formula & functional & remark & diffusion barrier for hops on the terrace above the step [eV] & hopping activation energy along the base of the step [eV] & E_a for step descent by hopping (initial state at the upper step edge) [eV] & Schwoebel barrier for hopping over the step edge (descent saddle less terrace saddle) [eV] & energy barrier for an adatom at the upper step edge to descend by exchange with a step-edge atom [eV] & ESB for descent by exchange (descent transition state relative to terrace transition state) [eV] \\
\hline
V self-adatom at a close-packed step on V(110) & PBEsol & the same calculation in r2SCAN+rVV10 missed its lab check on barriers; functionals disagree on its spin & 0.108 & 0.191 & 1.233 & 1.078 & 0.224 & 0.070 \\
single Rh adatom at a square-microfacet (A-type) step on the Au(111) surface & r2SCAN+rVV10 & this method missed its lab check on barriers; the adatom is metastable, as it's lower once it enters or rearranges the surface & 0.117 & 0.669 & 0.539 & 0.352 & 0.023 & -0.164 \\
one adsorbed nickel atom at a step with a triangular microfacet (B type) on the (111) surface of copper & r2SCAN+rVV10 & this method missed its lab check on barriers & 0.053 & 0.337 & 0.574 & 0.515 & 0.150 & 0.091 \\
single W adatom at a square-microfacet (A-type) step on the Re(0001) surface & PBEsol & the same calculation in r2SCAN+rVV10 missed its lab check on barriers & 0.515 & 0.889 & 1.464 & 1.052 & 0.682 & 0.270 \\
a single Pd adatom at a close-packed step of Pt(100) & RPBE & the same calculation in r2SCAN+rVV10 missed its lab check on barriers & 0.718 & 0.455 & 0.832 & 0.081 & 1.116 & 0.365 \\
a single Pt adatom at an A step (with a square microfacet) of Hf(0001) & PBEsol & the same calculation in r2SCAN+rVV10 missed its lab check on barriers & 0.426 & 0.690 & 1.366 & 1.062 & 0.775 & 0.471 \\
single antimony adatom at a close-packed step of Ag(100) & PBEsol & the same calculation in r2SCAN+rVV10 missed its lab check on barriers & 0.816 & 0.400 & 1.223 & 0.385 & 0.571 & -0.266 \\
one adsorbed cobalt atom at a step with a triangular microfacet (B type) on the (111) surface of iridium & RPBE & the same calculation in r2SCAN+rVV10 missed its lab check on barriers & 0.241 & 0.428 & 0.294 & 0.078 & 0.750 & 0.534 \\
single indium adatom at a close-packed step of Nb(110) & PBEsol & the same calculation in r2SCAN+rVV10 missed its lab check on barriers & 0.124 & 0.271 & 0.592 & 0.437 & 0.648 & 0.493 \\